Relaxed structures from a DFT study of an ordered monolayer of the carboxylic acid C13H26O2 (R-COOH → RCOO* + H*, R = dodecyl, H* on a surface anion) on bare GaN(10-10)

They can include metastable forms, forms that only their symmetry keeps from distorting, and reference structures, such as a clean host or a free molecule. Many lattices were held, and may come from another functional. Learned potentials proposed many of the starting structures, and made any amorphous part.

A slab (26 C, 24 Ga, 52 H, 24 N and 4 O atoms), relaxed in rev-vdW-DF2 with the first 24 atoms held:
130
Lattice="8.3763 4.5474 0 -2.4687 4.5474 0 0 0 48" pbc="T T F"
N 0.464 2.475 1
N 3.256 3.991 1
N 6.048 5.507 1
Ga 1.319 0.9 1.248
Ga 4.111 2.416 1.248
Ga 6.903 3.932 1.248
Ga -1.228 2.262 1.797
Ga 1.564 3.777 1.797
Ga 4.356 5.293 1.797
N -2.155 3.97 1.881
N 0.637 5.486 1.881
N 3.429 7.002 1.881
N -0.935 1.723 3.729
N 1.857 3.239 3.729
N 4.649 4.754 3.729
Ga -0.011 0.02 3.779
Ga 2.781 1.536 3.779
Ga 5.573 3.052 3.779
Ga 0.163 3.03 4.622
Ga 2.955 4.546 4.622
N -0.769 4.747 4.649
Ga 5.747 6.062 4.622
N 2.023 6.263 4.649
N 4.815 7.778 4.649
Ga 1.391 0.76 6.517
Ga 4.184 2.279 6.508
N 0.455 2.475 6.486
Ga 6.983 3.798 6.517
N 3.262 3.997 6.488
N 6.04 5.51 6.511
Ga -1.235 2.285 7.435
Ga 1.554 3.793 7.396
Ga 4.344 5.297 7.435
N 0.636 5.514 7.421
N 3.417 7.019 7.45
N 6.198 8.543 7.44
N 1.863 3.225 9.228
Ga 0.06 0.05 9.329
Ga 2.732 1.485 9.296
N -0.925 1.731 9.301
N 4.635 4.724 9.336
Ga 3.116 7.575 9.286
Ga 0.133 3.146 10.135
Ga 2.912 4.507 10.189
N -0.771 4.771 10.216
Ga 5.753 6.066 10.183
N 2.034 6.223 10.184
N 4.832 7.773 10.161
H 4.649 8.054 11.137
H 1.89 6.541 11.153
O 2.917 3.552 11.935
O 6.291 5.591 11.949
O 0.753 2.834 11.987
C 1.95 2.844 12.418
O 4.224 6.172 12.627
C 5.422 5.958 12.876
H -0.628 5.495 13.273
H 1.846 5.974 13.276
C 2.227 1.936 13.592
H 7.795 4.975 13.963
C 1.197 6.369 14.076
C 6.029 6.191 14.239
H 6.57 7.155 14.154
H 4.073 2.82 14.319
H 1.557 2.264 14.409
C 7.009 5.121 14.725
H 6.484 4.151 14.823
H 3.325 4.812 14.937
H 5.215 6.342 14.963
H 0.842 4.469 15.052
C 1.297 5.451 15.297
C 2.733 5.234 15.77
H -0.197 1.93 15.935
H -1.465 4.256 15.967
H 3.192 6.217 15.993
C 7.627 5.524 16.063
H 0.69 5.864 16.127
H 4.858 3.639 16.604
C -2.289 4.478 16.671
H 2.364 3.361 16.793
H 6.819 5.751 16.786
H 5.534 8.075 16.803
C 2.849 4.336 17.001
C 4.294 4.097 17.44
H 4.783 5.073 17.632
H 2.28 4.781 17.841
H 1.315 1.317 17.888
H 0.058 3.666 17.975
C -1.709 4.913 18.016
H 3.937 7.01 18.266
H 3.913 2.253 18.506
H -0.07 0.599 18.712
C 4.423 3.22 18.684
C -0.792 3.871 18.653
H -1.339 2.913 18.751
C 3.403 7.507 19.099
H 6.389 3.927 19.251
H 3.883 3.695 19.526
H 0.24 5.276 19.939
H 1.575 3.156 19.973
C -0.263 4.293 20.024
H 5.509 5.875 19.963
H 3.012 5.694 20.214
C 3.532 6.661 20.365
C 0.702 3.284 20.643
H 0.216 2.291 20.695
H -1.117 4.456 20.712
C 4.979 6.398 20.782
H 5.507 7.363 20.915
H 3 7.163 21.196
H 7.103 4.811 21.682
H 3.074 2.647 21.935
H 4.569 4.616 21.93
C 1.184 3.69 22.035
H 1.617 4.708 21.989
C 5.097 5.578 22.067
C 6.544 5.32 22.486
C 2.215 2.733 22.631
H 1.784 1.715 22.698
H 0.314 3.767 22.716
H 7.068 6.266 22.703
H 4.563 6.104 22.881
H 6.602 4.689 23.387
H 3.105 4.2 23.943
H 2.215 6.769 23.878
C 2.723 3.165 24.007
C 3.814 2.249 24.557
H 1.873 3.199 24.713
H 0.981 5.763 24.665
H 4.17 2.586 25.543

A slab (26 C, 24 Ga, 52 H, 24 N and 4 O atoms), relaxed in rev-vdW-DF2 with the first 24 atoms held:
130
Lattice="-8.053 1.5158 0 -0.3234 -6.0632 0 0 0 48" pbc="T T F"
N -2.652 -5.104 1
N -7.912 -2.072 1
N -5.12 -0.557 1
Ga -7.057 -3.647 1.248
Ga -4.265 -2.131 1.248
Ga -1.473 -0.616 1.248
Ga -1.551 -3.802 1.797
Ga -6.812 -0.77 1.797
Ga -4.02 0.746 1.797
N -5.271 -3.609 1.881
N -2.479 -2.093 1.881
N -7.74 0.939 1.881
N -1.259 -4.341 3.729
N -6.519 -1.309 3.729
N -3.727 0.207 3.729
Ga -0.334 -6.043 3.779
Ga -5.595 -3.012 3.779
Ga -2.803 -1.496 3.779
Ga -2.953 -4.549 4.622
N -6.677 -4.348 4.649
N -3.885 -2.832 4.649
Ga -8.214 -1.517 4.622
N -1.093 -1.316 4.649
Ga -5.422 -0.001 4.622
N -2.665 -5.102 6.492
Ga -6.985 -3.783 6.508
Ga -4.19 -2.265 6.513
N -7.905 -2.062 6.489
Ga -1.398 -0.752 6.516
N -5.127 -0.552 6.51
Ga -1.563 -3.773 7.387
N -5.284 -3.587 7.438
N -2.503 -2.059 7.434
Ga -6.826 -0.75 7.44
Ga -4.03 0.754 7.441
N -7.742 0.965 7.425
N -1.247 -4.352 9.208
Ga -5.593 -3.008 9.27
Ga -2.733 -1.482 9.33
N -6.526 -1.316 9.336
Ga -0.047 -0.027 9.297
N -3.73 0.206 9.343
Ga -2.923 -4.503 10.118
N -6.67 -4.349 10.15
Ga -0.254 -2.96 10.136
N -3.878 -2.837 10.142
N -1.086 -1.297 10.22
Ga -5.438 0.006 10.236
H -6.829 -4.055 11.124
H -4.043 -2.562 11.139
O -0.23 -3.897 11.912
O -2.361 -4.727 11.954
O -5.542 -0.16 12.137
C -1.184 -4.582 12.433
O -4.588 -2.124 12.775
C -5.302 -1.132 12.995
H -0.564 -0.316 13.462
C -0.912 -5.303 13.723
H -7.969 -3.498 14.09
H -7.108 -1.07 14.073
H -2.979 -5.309 14.341
H -6.252 -4.874 14.339
C -6.032 -0.973 14.317
H -2.245 -2.907 14.373
C -1.999 -5.031 14.767
H -5.757 -1.826 14.959
C -5.812 0.355 15.052
C -2.024 -3.574 15.23
H -4.772 0.407 15.423
H -1.826 -5.689 15.634
H -1.02 -3.294 15.605
H -7.82 0.363 15.848
H -4.067 -3.534 15.922
H -3.195 -1.19 16.143
H -7.173 -3.388 16.205
C -6.789 0.51 16.223
C -3.057 -3.341 16.331
C -7.031 -4.204 16.941
C -3.014 -1.94 16.937
H -6.619 -0.304 16.955
H -2.9 -4.085 17.137
H -1.995 -1.741 17.325
H -6.015 -4.064 17.354
H -1.021 -5.775 17.662
H -5.049 -1.916 17.665
H -8.219 -1.896 17.934
H -4.117 0.409 17.971
C -8.063 -4.051 18.062
C -4.029 -1.751 18.063
C -8.059 -2.668 18.714
C -3.967 -0.38 18.734
H -3.872 -2.537 18.829
H -7.558 1.241 18.836
H -7.058 -2.466 19.141
H -2.951 -0.218 19.145
H -2.068 -4.196 19.371
H -6.013 -0.374 19.433
H -1.162 -1.86 19.722
H -5.415 -4.116 19.766
C -1.065 -4.022 19.806
C -5 -0.211 19.848
C -5.272 -4.907 20.528
C -1.039 -2.653 20.487
H -0.924 -4.811 20.57
H -4.852 -1.004 20.607
H -4.259 -4.744 20.946
H -8.095 -0.973 20.939
H -3.112 -2.62 21.106
H -6.999 1.162 21.222
H -6.406 -2.576 21.499
H -2.165 -0.325 21.543
C -6.311 -4.727 21.636
C -2.113 -2.489 21.563
C -6.259 -3.342 22.282
H -2.008 -3.302 22.307
C -2.058 -1.142 22.284
H -5.839 0.561 22.414
H -5.245 -3.172 22.688
H -1.057 -1.013 22.74
H -4.127 -1.121 22.908
H -0.263 -4.8 23.008
H -3.544 -4.868 23.356
C -7.292 -3.145 23.39
C -3.129 -0.984 23.365
H -7.232 -2.133 23.825
H -3.019 -1.799 24.106
C -3.076 0.369 24.073
H -7.141 -3.871 24.207
H -2.424 -5.539 24.564
H -3.858 0.456 24.844

A slab (26 C, 24 Ga, 52 H, 24 N and 4 O atoms), relaxed in rev-vdW-DF2 with the first 24 atoms held:
130
Lattice="8.3763 4.5474 0 -2.4687 4.5474 0 0 0 48" pbc="T T F"
N 0.464 2.475 1
N 3.256 3.991 1
N 6.048 5.507 1
Ga 1.319 0.9 1.248
Ga 4.111 2.416 1.248
Ga 6.903 3.932 1.248
Ga -1.228 2.262 1.797
Ga 1.564 3.777 1.797
Ga 4.356 5.293 1.797
N -2.155 3.97 1.881
N 0.637 5.486 1.881
N 3.429 7.002 1.881
N -0.935 1.723 3.729
N 1.857 3.239 3.729
N 4.649 4.754 3.729
Ga -0.011 0.02 3.779
Ga 2.781 1.536 3.779
Ga 5.573 3.052 3.779
Ga 0.163 3.03 4.622
Ga 2.955 4.546 4.622
N -0.769 4.747 4.649
Ga 5.747 6.062 4.622
N 2.023 6.263 4.649
N 4.815 7.778 4.649
Ga 1.398 0.769 6.507
N 0.466 2.482 6.487
Ga 6.97 3.8 6.504
N 3.25 3.989 6.512
N 6.047 5.518 6.495
Ga 1.716 6.815 6.524
Ga -1.225 2.289 7.407
Ga 4.348 5.311 7.427
N 0.611 5.496 7.437
N 3.43 7.034 7.425
N 6.204 8.545 7.431
Ga 1.547 3.781 7.454
Ga -0.007 0.042 9.251
N -0.904 1.758 9.266
N 1.851 3.199 9.326
N 4.68 4.754 9.305
Ga 0.385 6.077 9.326
Ga 3.051 7.543 9.302
Ga 5.767 6.098 10.115
Ga 2.929 4.604 10.151
N -0.786 4.717 10.171
N 2.037 6.251 10.171
N 4.82 7.779 10.159
Ga 0.195 3.057 10.31
H -0.921 5.057 11.133
H 4.624 8.03 11.137
O 0.007 1.814 11.948
O 6.201 5.723 11.997
O 3.164 4.255 12.052
O 0.915 4.14 12.22
C 7.402 5.757 12.474
C 2.042 4.491 12.66
H 5.18 8.428 13.381
H 1.698 6.315 13.582
C 7.645 4.936 13.725
H 4.181 5.848 13.747
H 1.388 0.815 13.767
C 2.095 5.332 13.913
H 6.748 5.024 14.364
C 0.557 0.705 14.486
C 3.475 5.52 14.53
H 1.366 4.938 14.642
H 0.179 2.824 14.773
H 3.86 4.547 14.893
H -1.661 4.381 15.117
H 3.055 7.493 15.292
C 0.461 1.943 15.383
H 2.543 2.539 15.39
H 5.539 7.061 15.535
C 3.447 6.529 15.674
H -0.352 1.793 16.121
C 1.775 2.222 16.121
C 4.812 6.763 16.315
H 2.731 6.2 16.451
H 2.148 1.273 16.556
H 5.191 5.809 16.733
H 1.282 4.212 16.839
H 6.867 4.227 16.99
C 1.677 3.259 17.242
H 3.751 3.877 17.177
H -1.516 3.85 17.325
C 4.774 7.822 17.415
C 3.021 3.518 17.928
H 0.938 2.919 17.994
C 6.123 8.072 18.084
H 4.034 7.523 18.183
H 3.425 2.557 18.304
H 6.512 7.117 18.492
H 2.528 5.473 18.724
H -0.273 0.957 18.802
H 5.017 5.167 18.96
C 2.955 4.516 19.086
H -0.268 5.231 19.084
C -2.322 4.56 19.204
C 4.317 4.785 19.728
H 2.251 4.144 19.855
C -0.968 4.845 19.851
H 5.34 8.764 19.977
H 4.75 3.826 20.077
H -0.528 3.893 20.208
H 3.82 6.722 20.56
H 0.966 2.23 20.665
H 6.31 6.466 20.76
H 3.456 2.012 20.888
C 4.264 5.765 20.901
C 1.422 1.283 21.016
C 5.633 6.04 21.526
C 2.78 1.58 21.651
H 3.578 5.374 21.676
H 0.735 0.884 21.786
H 6.093 5.08 21.833
H 0.781 5.174 21.964
H 5.119 7.936 22.429
H 2.226 3.468 22.546
H -0.739 3.15 22.606
H 4.748 3.276 22.728
C 5.58 6.977 22.733
C 2.705 2.519 22.855
C -1.42 2.694 23.344
C 4.075 2.809 23.466
H 4.908 6.546 23.498
H 2.038 2.077 23.619
H -0.953 1.755 23.686
H 2.09 6.426 23.808
H -1.481 3.373 24.209
H 4.003 3.486 24.332

A slab (13 C, 16 Ga, 26 H, 16 N and 2 O atoms), relaxed in rev-vdW-DF2 with the first 16 atoms held:
73
Lattice="5.5842 3.0316 0 -2.4687 4.5474 0 0 0 48" pbc="T T F"
N 0.464 2.475 1
N 3.256 3.991 1
Ga 1.319 0.9 1.248
Ga 4.111 2.416 1.248
Ga -1.228 2.262 1.797
Ga 1.564 3.777 1.797
N -2.155 3.97 1.881
N 0.637 5.486 1.881
N -0.935 1.723 3.729
N 1.857 3.239 3.729
Ga -0.011 0.02 3.779
Ga 2.781 1.536 3.779
Ga 0.163 3.03 4.622
Ga 2.955 4.546 4.622
N -0.769 4.747 4.649
N 2.023 6.263 4.649
Ga 1.39 0.755 6.519
Ga 4.19 2.283 6.512
N 0.449 2.469 6.498
N 3.265 4.001 6.492
Ga 1.555 3.794 7.384
Ga 4.343 5.309 7.448
N 0.634 5.512 7.417
N 3.405 7.023 7.455
N 1.863 3.22 9.22
Ga -2.41 4.575 9.341
Ga 0.271 6.032 9.286
N 4.65 4.742 9.363
Ga 0.146 3.144 10.127
Ga 2.91 4.524 10.142
N -0.761 4.764 10.212
N 2.029 6.238 10.182
H 1.863 6.536 11.153
O 0.814 2.79 11.972
O 2.904 3.711 11.952
C 1.991 2.925 12.429
H -0.816 4.779 12.85
H 3.451 1.893 13.584
C 2.367 2.104 13.64
C -0.916 5.364 13.781
H 0.482 1.07 13.868
H -1.085 2.61 14.215
H 2.238 2.751 14.53
H 0.607 4.327 14.917
C -0.479 4.539 14.988
C -1.239 3.22 15.125
H 3.258 6.459 15.173
H 4.251 3.495 15.643
H -0.607 5.132 15.914
H 0.27 2.252 16.337
C -0.823 2.433 16.367
C 4.04 4.128 16.525
H 2.944 4.298 16.525
H 1.502 5.937 17.082
H -1 3.052 17.268
H -0.055 0.191 17.805
C 4.432 3.378 17.797
H 2.633 2.183 17.92
C 3.73 2.03 17.952
H 1.199 3.85 18.521
H 4.21 4.01 18.678
C 1.63 5.843 19.24
H -0.163 4.635 19.326
H 2.728 5.698 19.276
C 0.934 4.491 19.384
H 0.814 1.76 19.944
H 1.38 6.48 20.111
H 2.37 3.617 20.739
C 1.275 3.76 20.682
C 0.57 2.409 20.801
H -0.526 2.536 20.816
H 1.005 4.4 21.542
H 0.858 1.875 21.72

A slab (13 C, 16 Ga, 26 H, 16 N and 2 O atoms), relaxed in rev-vdW-DF2 with the first 16 atoms held:
73
Lattice="0.3234 6.0632 0 -5.2608 3.0316 0 0 0 48" pbc="T T F"
N -4.797 5.507 1
N -2.005 7.022 1
Ga -3.942 3.932 1.248
Ga -1.15 5.448 1.248
Ga -1.228 2.262 1.797
Ga -3.697 6.809 1.797
N -2.155 3.97 1.881
N -4.624 8.518 1.881
N -0.935 1.723 3.729
N -3.404 6.27 3.729
Ga -0.011 0.02 3.779
Ga -2.48 4.567 3.779
N -3.561 3.231 4.649
N -0.769 4.747 4.649
Ga -5.098 6.062 4.622
Ga -2.306 7.578 4.622
Ga -3.868 3.796 6.514
Ga -1.074 5.306 6.516
N -4.805 5.51 6.493
N -1.998 7.028 6.495
Ga -1.23 2.274 7.438
N -2.17 3.981 7.429
Ga -3.71 6.834 7.394
N -4.637 8.555 7.441
N -3.396 6.251 9.225
Ga -2.413 4.566 9.296
Ga 0.267 6.034 9.328
N -0.924 1.719 9.355
Ga 0.156 3.137 10.149
Ga -2.348 7.576 10.122
N -3.555 3.221 10.152
N -0.781 4.748 10.234
H -3.722 3.508 11.127
O -4.288 5.586 11.926
O -2.498 6.997 11.983
C -3.161 5.979 12.397
H -0.525 5.294 12.873
H -2.713 4.116 13.309
C -2.563 5.187 13.538
C -1.091 5.498 13.801
H -0.976 6.579 14
H -3.183 5.382 14.435
H -3.692 7.918 14.395
H -0.569 3.614 14.741
C -0.514 4.698 14.967
C -4.329 8.117 15.28
H -4.599 3.149 15.441
H -1.997 1.478 15.917
H -1.136 4.853 15.872
H -3.829 6.308 16.369
C -3.753 7.405 16.503
C -2.624 1.717 16.798
H -2.55 2.815 16.929
H -4.377 7.639 17.388
H 0.029 1.143 17.452
H -1.806 5.986 17.902
C -1.729 7.083 18.032
C -0.6 1.395 18.328
H -0.524 2.494 18.447
H -2.357 7.325 18.912
H -3.214 3.87 19
H 0.211 5.674 19.451
C -0.037 0.709 19.573
C -3.848 4.117 19.875
H -3.772 5.215 20.002
H -0.67 0.96 20.446
H -1.179 3.547 20.557
H -3.362 2.331 20.993
C -3.284 3.427 21.119
C -1.833 3.812 21.405
H -1.737 4.899 21.567
H -3.916 3.678 21.99
H -1.444 3.304 22.301

A slab (13 C, 16 Ga, 26 H, 16 N and 2 O atoms), relaxed in rev-vdW-DF2 with the first 16 atoms held:
73
Lattice="5.5842 3.0316 0 -2.4687 4.5474 0 0 0 48" pbc="T T F"
N 0.464 2.475 1
N 3.256 3.991 1
Ga 1.319 0.9 1.248
Ga 4.111 2.416 1.248
Ga -1.228 2.262 1.797
Ga 1.564 3.777 1.797
N -2.155 3.97 1.881
N 0.637 5.486 1.881
N -0.935 1.723 3.729
N 1.857 3.239 3.729
Ga -0.011 0.02 3.779
Ga 2.781 1.536 3.779
Ga 0.163 3.03 4.622
Ga 2.955 4.546 4.622
N -0.769 4.747 4.649
N 2.023 6.263 4.649
Ga 1.391 0.756 6.517
Ga 4.189 2.285 6.514
N 0.449 2.469 6.494
N 3.264 4.003 6.496
Ga -1.237 2.282 7.448
Ga 1.551 3.794 7.385
N 0.632 5.513 7.418
N 3.407 7.027 7.453
N 1.853 3.218 9.221
Ga 2.735 1.485 9.288
Ga -2.404 4.581 9.34
N -0.928 1.717 9.362
Ga 2.907 4.533 10.112
Ga 0.147 3.144 10.156
N -0.761 4.766 10.226
N 2.027 6.247 10.162
H 1.872 6.531 11.138
O 2.87 3.786 11.937
O 0.825 2.769 12.015
C 1.983 3.013 12.473
H 1.672 5.86 13.096
H 4.456 2.966 13.644
C 2.382 2.363 13.782
H 1.766 1.458 13.908
C 1.41 6.601 13.874
H 3.628 5.077 14.488
H 2.091 3.063 14.591
H -1.691 3.686 15.072
C 1.84 6.054 15.232
C 3.344 5.781 15.294
H 1.283 5.123 15.458
H 0.007 1.226 15.927
H 4.031 2.223 16.029
H 0.265 2.875 16.508
C 3.798 5.234 16.645
C -0.284 1.936 16.725
H 3.248 4.296 16.865
H -0.509 4.964 17.382
H 3.51 5.943 17.446
H 2.211 2.069 17.954
C 0.16 1.394 18.082
C 1.662 1.132 18.174
H 5.195 3.488 18.299
H 1.44 4.17 18.836
H -0.137 2.105 18.876
H 1.685 5.827 19.397
C -0.364 5.143 19.534
C 1.141 4.888 19.625
H -0.91 4.204 19.752
H 1.805 1.309 20.326
H 3.425 3.412 20.279
H 3.659 5.058 20.906
C 1.593 4.363 20.987
C 3.1 4.12 21.06
H 1.05 3.426 21.212
H 1.293 5.083 21.772
H 3.403 3.706 22.034

A slab (26 C, 40 Ga, 52 H, 40 N and 4 O atoms), relaxed in rev-vdW-DF2 with the first 40 atoms held:
162
Lattice="-13.6372 -1.5158 0 -0.3234 -6.0632 0 0 0 48" pbc="T T F"
N -5.444 -6.62 1
N -13.497 -5.104 1
N -2.652 -5.104 1
N -10.705 -3.588 1
N -7.912 -2.072 1
Ga -12.642 -6.679 1.248
Ga -9.85 -5.163 1.248
Ga -7.057 -3.647 1.248
Ga -4.265 -2.131 1.248
Ga -1.473 -0.616 1.248
Ga -4.343 -5.317 1.797
Ga -12.396 -3.802 1.797
Ga -1.551 -3.802 1.797
Ga -9.604 -2.286 1.797
Ga -6.812 -0.77 1.797
N -10.855 -6.64 1.881
N -8.063 -5.125 1.881
N -5.271 -3.609 1.881
N -13.324 -2.093 1.881
N -2.479 -2.093 1.881
N -4.051 -5.856 3.729
N -12.104 -4.341 3.729
N -1.259 -4.341 3.729
N -9.312 -2.825 3.729
N -6.519 -1.309 3.729
Ga -11.179 -6.043 3.779
Ga -0.334 -6.043 3.779
Ga -8.387 -4.527 3.779
Ga -5.595 -3.012 3.779
Ga -2.803 -1.496 3.779
N -12.261 -7.38 4.649
Ga -5.745 -6.065 4.622
N -9.469 -5.864 4.649
Ga -2.953 -4.549 4.622
N -6.677 -4.348 4.649
Ga -11.006 -3.033 4.622
Ga -0.161 -3.033 4.622
N -3.885 -2.832 4.649
Ga -8.214 -1.517 4.622
N -1.093 -1.316 4.649
Ga -12.573 -6.814 6.508
N -5.447 -6.611 6.489
Ga -9.762 -5.315 6.527
N -13.505 -5.1 6.49
N -2.645 -5.096 6.491
Ga -6.984 -3.785 6.526
N -10.703 -3.599 6.487
Ga -4.194 -2.264 6.512
N -7.911 -2.061 6.519
Ga -1.399 -0.754 6.514
Ga -7.132 -6.79 7.43
N -10.877 -6.642 7.426
Ga -4.355 -5.284 7.392
Ga -12.412 -3.777 7.39
Ga -1.557 -3.784 7.43
N -5.282 -3.566 7.439
Ga -9.62 -2.293 7.415
N -13.336 -2.056 7.438
N -2.496 -2.077 7.424
N -8.077 -5.089 7.456
N -4.037 -5.859 9.22
N -12.106 -4.363 9.222
Ga -11.143 -6.051 9.281
N -1.245 -4.336 9.337
Ga -5.639 -3.061 9.328
N -9.322 -2.866 9.337
Ga -2.745 -1.483 9.287
N -6.476 -1.303 9.347
Ga -0.061 -0.022 9.322
Ga -8.337 -4.569 9.413
Ga -8.277 -1.397 9.965
Ga -2.987 -4.535 10.117
Ga -11.056 -3.061 10.145
Ga -0.191 -2.907 10.129
N -3.873 -2.831 10.145
N -9.49 -5.878 10.186
Ga -5.73 -5.939 10.171
N -11.933 -1.345 10.165
N -1.116 -1.296 10.224
N -6.666 -4.332 10.262
H -12.438 -7.111 11.133
H -4.036 -2.545 11.12
O -4.854 -6.521 11.921
O -13.075 -4.983 11.899
O -3.077 -5.094 11.98
O -11.166 -3.738 11.992
C -3.73 -6.121 12.393
C -11.914 -4.713 12.372
H -9.469 -5.625 12.492
H -0.759 -0.722 12.873
H -7.247 -1.193 12.952
H -11.877 -6.621 13.266
H -2.956 -1.919 13.289
C -11.401 -5.64 13.445
H -9.622 -1.872 13.389
C -9.876 -5.776 13.505
C -2.803 -0.85 13.526
H -5.254 -2.848 13.628
C -1.328 -0.568 13.808
H -7.626 -3.468 13.941
C -7.626 -1.301 13.989
C -9.138 -1.092 14.012
H -1.516 -5.572 14.09
H -9.444 -4.987 14.144
H -11.819 -5.298 14.408
H -12.343 -2.855 14.38
H -3.425 -0.663 14.422
H -7.459 -6.555 14.567
C -5.684 -2.804 14.647
C -7.2 -2.653 14.557
H -0.908 -2.539 14.583
H -3.146 -4.152 14.848
C -0.798 -1.485 14.91
H -5.5 -4.948 14.961
H -9.515 -1.255 15.041
H -5.273 -1.887 15.116
C -12.974 -2.754 15.285
C -5.224 -4.005 15.473
H -10.463 -3.665 15.575
H -7.633 -2.765 15.571
H -12.84 -1.709 15.626
C -3.725 -3.973 15.774
H -1.428 -1.386 15.816
H -12.805 -4.749 16.078
H -3.457 -2.948 16.097
H -8.516 -5.027 16.348
H -1.171 -4.867 16.421
H -5.778 -4.008 16.432
C -12.479 -3.727 16.359
H -3.439 -5.991 16.535
C -10.961 -3.734 16.562
H -10.862 -5.88 16.739
C -3.288 -4.946 16.868
H -6.532 -6.504 17.059
H -10.646 -2.832 17.12
C -10.468 -4.995 17.277
C -1.836 -4.744 17.297
H -12.988 -3.52 17.319
C -8.947 -5.113 17.364
H -8.571 -1.211 17.409
H -1.703 -3.695 17.629
H -3.948 -4.816 17.748
H -8.539 -4.261 17.943
H -4.17 -1.831 17.898
H -12.881 -7.097 17.984
C -8.484 -6.428 17.995
C -6.963 -6.565 18.078
H -1.188 -0.668 18.091
H -6.558 -2.659 18.154
H -10.905 -5.045 18.293
C -1.382 -5.682 18.417
H -6.547 -5.703 18.636
C -6.182 -1.801 18.743
C -13.569 -6.959 18.835
C -4.663 -1.896 18.883
H -8.917 -6.522 19.01
H -13.43 -5.928 19.202
H -2.049 -5.552 19.29
H -4.354 -2.844 19.351
H -4.271 -1.071 19.501
H -12.93 -1.583 19.635
H -6.654 -1.885 19.739

A slab (26 C, 40 Ga, 52 H, 40 N and 4 O atoms), relaxed in rev-vdW-DF2 with the first 40 atoms held:
162
Lattice="-2.1454 10.6106 0 -8.053 1.5158 0 0 0 48" pbc="T T F"
N -2.328 0.959 1
N -7.589 3.991 1
N -4.797 5.507 1
N -2.005 7.022 1
N -7.266 10.054 1
Ga -6.734 2.416 1.248
Ga -3.942 3.932 1.248
Ga -1.15 5.448 1.248
Ga -6.411 8.479 1.248
Ga -3.619 9.995 1.248
Ga -1.228 2.262 1.797
Ga -6.489 5.293 1.797
Ga -3.697 6.809 1.797
Ga -8.957 9.841 1.797
Ga -6.165 11.357 1.797
N -4.948 2.455 1.881
N -2.155 3.97 1.881
N -7.416 7.002 1.881
N -4.624 8.518 1.881
N -9.885 11.549 1.881
N -0.935 1.723 3.729
N -6.196 4.754 3.729
N -3.404 6.27 3.729
N -8.665 9.302 3.729
N -5.873 10.818 3.729
Ga -0.011 0.02 3.779
Ga -5.272 3.052 3.779
Ga -2.48 4.567 3.779
Ga -7.74 7.599 3.779
Ga -4.948 9.115 3.779
Ga -2.63 1.514 4.622
N -6.354 1.715 4.649
N -3.561 3.231 4.649
Ga -7.89 4.546 4.622
Ga -5.098 6.062 4.622
N -8.822 6.263 4.649
Ga -2.306 7.578 4.622
N -6.03 7.778 4.649
N -3.238 9.294 4.649
Ga -7.567 10.609 4.622
N -2.31 0.97 6.501
Ga -6.67 2.287 6.511
Ga -3.854 3.788 6.524
N -7.612 3.993 6.499
Ga -1.079 5.298 6.526
N -4.799 5.502 6.485
N -2.004 7.029 6.507
Ga -6.338 8.342 6.51
Ga -3.537 9.857 6.521
N -7.265 10.058 6.485
Ga -4.021 0.773 7.385
N -4.972 2.47 7.413
Ga -6.509 5.312 7.39
Ga -3.713 6.807 7.406
N -7.425 7.037 7.431
N -4.638 8.527 7.429
Ga -8.958 9.875 7.401
Ga -1.242 2.292 7.474
N -2.172 4.002 7.459
N -9.894 11.587 7.459
N -6.199 4.74 9.222
N -5.852 10.809 9.221
Ga -5.207 3.066 9.277
N -3.405 6.234 9.315
Ga -7.79 7.527 9.312
Ga -4.898 9.123 9.291
N -8.634 9.292 9.305
Ga -2.196 10.611 9.35
N -0.933 1.722 9.403
Ga -2.446 4.505 9.42
Ga -2.373 7.694 9.946
Ga -5.141 6.057 10.112
N -6.025 7.774 10.144
Ga -7.535 10.648 10.105
Ga -2.729 1.594 10.165
N -6.337 1.703 10.162
N -3.596 3.237 10.219
Ga -7.891 4.658 10.185
N -3.242 9.282 10.207
N -8.816 6.275 10.256
H -6.47 2.011 11.136
H -6.195 8.023 11.128
O -6.975 4.105 11.948
O -6.999 10.208 11.926
O -2.883 0.751 12.013
O -5.215 5.556 11.986
C -5.878 4.549 12.438
C -5.863 10.519 12.467
H -3.423 3.391 12.714
H -3.964 8.665 12.683
C -4.094 9.184 13.649
H -3.365 10.012 13.633
H -5.748 2.856 13.714
C -3.77 3.797 13.68
C -5.305 3.864 13.655
C -5.512 9.765 13.726
H -1.556 2.094 13.826
H -3.353 4.816 13.753
H -2.207 7.16 13.77
H -6.264 8.973 13.875
H -5.681 4.413 14.541
H -5.592 10.458 14.583
C -2.359 7.692 14.731
H -9.706 10.062 14.72
H -3.852 1.982 14.842
C -1.784 2.588 14.789
C -3.276 2.928 14.838
H -1.184 3.518 14.806
H -4.503 7.378 14.77
C -3.79 8.225 14.795
H -7.768 2.253 14.914
H -8.405 7.282 14.915
H -3.511 3.418 15.804
H -3.951 8.735 15.765
C -1.365 1.677 15.946
C -7.962 2.733 15.893
H -7.298 3.617 15.938
H -2.681 5.881 15.873
C -2.01 6.761 15.889
C -8.609 7.81 15.869
H -7.943 8.695 15.877
H -2.02 0.784 15.961
H -8.094 11.405 15.993
H -6.586 5.907 16.102
H -2.213 7.278 16.848
H -1.548 2.191 16.91
C -6.138 1.29 16.967
C -7.59 1.765 17.017
H -5.462 2.167 16.995
H -8.921 6.015 17.035
C -6.801 6.442 17.05
C -8.257 6.901 17.045
H -2.355 9.981 16.981
H -6.134 7.326 17.052
H -6.274 9.947 17.101
H -4.806 4.528 17.269
H -7.781 2.25 17.995
H -8.477 7.431 17.993
H -3.645 0.74 18.06
H -8.591 10.067 18.076
C -6.463 10.472 18.059
C -7.916 10.944 18.102
H -7.137 4.666 18.236
C -5.008 5.05 18.225
C -6.455 5.539 18.233
H -4.323 5.92 18.244
H -4.407 8.56 18.233
H -3.013 3.087 18.415
H -8.106 11.444 19.072
H -6.654 6.082 19.177
H -6.751 8.667 19.216
C -4.625 9.096 19.172
C -6.085 9.549 19.22
H -3.941 9.959 19.225
H -5.359 3.248 19.365
C -3.224 3.624 19.354
C -4.671 4.114 19.387
H -2.517 4.468 19.416
H -4.381 8.42 20.007
H -3.004 2.939 20.188
H -6.279 10.073 20.174
H -4.869 4.636 20.342
